Computed values

ZrPtSi (space group Pnma) by r²SCAN => magnetic moment 0.0 μB/atom